Simulation summary

- GaAl₂As₃, (010) surface slab, ~12 Å thick ({110} of the parent cubic lattice): PBE IP 5.2 eV
- WMoS₄, freestanding sheet: PBEsol cell length a 3.144 Å, lattice constant b 5.446 Å, thickness between the outermost atoms 3.124 Å
- Li4RhH4 (I4/m), F substituting for H, 1 in 16: PBEsol lattice parameter c 3.987 Å, mean nearest-neighbor distance dNN of the dopant site 1.804 Å, volume change per atom 2.570 %
- ScV2N2Br (P-6m2), neutral Br vacancy, 24-atom cell, from the pure elements: PBEsol (remark: doubtful: a reported test of magnetic order or of stability may not show what is said of it) E_f 0.2 eV
- Zr₂AlN MAX phase(101̄0) slab, d_slab = 8.5 Å: PBEsol work function Φ 3.4 eV
- Sc₄AlN₅ (C2/m): PBEsol modulus of rigidity (Hill average) 159.7 GPa, Young's modulus E in the Hill approximation 384.8 GPa, ν (Hill average) 0.205, speed of sound (longitudinal, polycrystalline) 9.971 km/s, vt (polycrystal) 6.074 km/s, elastic Debye temperature θD 908.7 K
- CdHg₂S₃ (Cmc2₁): Stillinger-Weber (force field) cell volume per atom 25 A^3/atom
- Cs₂Pt₃S₄ (Fmmm): PBE computed Eg 1.5 eV